Computed values

formula  case  theory  remark  result
otherwise unpassivated GaN(10-10) surface  reaction C2H5* + H* → C2H6(g) (recombinative desorption) at two top atoms that face each other across a trough (Ga-C2H5 and N-H), 1.32 nm² cell  RPBE//r2SCAN+rVV10  r2SCAN+rVV10 missed its lab check on barriers  E_act, greatest rise from an energy minimum to a first-order saddle point 1.54 eV; reverse activation energy from the adsorbed products 0.87 eV
thermal ALD of Mo5Si3 on Si-terminated Mo5Si3(110) from Mo(C6H6)2, then SiH4  doses: 10 Pa for 2 s then 100 Pa for 10 s, with 5 s purges  a mean-field microkinetic model on RPBE//rev-vdW-DF2 (worse than guessing on published processes)  this model missed its lab check; the model has no sink for the precursor's carbon, so any that stays limits growth; no growth of Mo5Si3; that may be false, as this functional puts deposition too far uphill  net Mo growth per cycle at 400 °C 0.00 atoms/nm²; net Si growth per cycle at 400 °C 0.00 atoms/nm²